CoPtNi3Al3 (space group Amm2) (+0.5% biaxial strain in the (010) plane) was studied in r²SCAN, where its largest Al–ligand distance in the first coordination shell equals 2.798 Å and its strain perpendicular to the (010) plane equals -0.344 %.
Within r²SCAN, Ag2CuAl5 (space group Cmmm) (-0.75% biaxial strain in the (010) plane) is found to have a largest Al–ligand distance in the first coordination shell of 2.876 Å and a strain perpendicular to the (010) plane of 0.503 %.
Ba3Sr3Ir3Al2Ga (space group Cm) (+0.8% uniaxial strain along [010]) was studied in r²SCAN, where its largest Al–ligand distance in the first coordination shell equals 2.495 Å and its average strain perpendicular to the loading direction equals -0.268 %.
Within r²SCAN, orthorhombic Ru2Ni3Al3Si2 (space group Amm2) (+3% biaxial strain in the (001) plane) is found to have a largest Al–ligand distance in the first coordination shell of 3.010 Å and a strain perpendicular to the (001) plane of -2.251 %.
orthorhombic In3Al2P3Sb2 (space group Imm2) (+1% uniaxial strain along [100]) was studied in r²SCAN, where its largest Al–ligand distance in the first coordination shell equals 2.645 Å and its average strain perpendicular to the loading direction equals -0.274 %.
orthorhombic Co5Al6 (space group Immm) (+1.6% uniaxial strain along [100]) was studied in r²SCAN, where its largest Al–ligand distance in the first coordination shell equals 2.907 Å and its average strain perpendicular to the loading direction equals -0.293 %.
WAlO4 (space group Cmmm) (+0.75% uniaxial strain along [010]) was studied in r²SCAN, where its largest Al–ligand distance in the first coordination shell equals 1.912 Å and its average strain perpendicular to the loading direction equals -0.154 %.
Within HSE06, orthorhombic ordered AlAs0.8Sb0.2 (space group Imm2) (+3.6% biaxial strain in the (001) plane) is found to have a largest Al–ligand distance in the first coordination shell of 2.678 Å and a strain perpendicular to the (001) plane of -3.545 %.
Within rVV10, triclinic C6H8Al2O4 (space group P-1) (at 6 GPa) is found to have a largest Al–ligand distance in the first coordination shell of 1.928 Å and a relative change in volume ΔV/V_0 of -16.64 %.
Within r²SCAN, Ag2Cu2Al (space group Imm2) (-2% uniaxial strain along [100]) is found to have a largest Al–ligand distance in the first coordination shell of 2.964 Å and an average strain perpendicular to the loading direction of 0.965 %.
Within HSE06, monoclinic Ag2Al2S3Te (space group C2) (+1.6% uniaxial strain along [001]) is found to have a largest Al–ligand distance in the first coordination shell of 2.270 Å and an average strain perpendicular to the loading direction of -0.634 %.
Ga6AlBN4As4 (space group P1) (+1.5% biaxial strain in the (001) plane) was studied in r²SCAN, where its largest Al–ligand distance in the first coordination shell equals 1.864 Å and its strain perpendicular to the (001) plane equals -0.936 %.